Simulation summary

formula & space group & case & functional & remark & result \\
\hline
ReMo$_{2}$TiS$_{8}$ & P3m1 & - & rev-vdW-DF2 & doubtful: it includes the strain energy of another functional's geometry & formation energy per atom -0.94 eV per atom \\
hexagonal ThGa$_2$ & #191 & - & DFT-LDA & - & mean density of states in a window of roughly ±0.2 eV centred on E$_F$ 0.235 states/eV per atom; Fermi-surface average of v$_F$ 4.684 10⁵ m/s \\
Al4Hf3C6 & R-3m & -2.25% biaxial strain in the (0001) plane & vdW-DF-C09 & - & mean density of states in a window of roughly ±0.4 eV centred on E$_F$ 0.136 states/eV per atom \\
tetragonal NiZn & #123 & constrained to the PdZn lattice & GGA-PBE & - & mean density of states in a window of roughly ±0.2 eV centred on E$_F$ 0.365 states/eV per atom; Fermi-surface average of v$_F$ 6.676 10⁵ m/s; maximum local spin moment 0.000 μ_B \\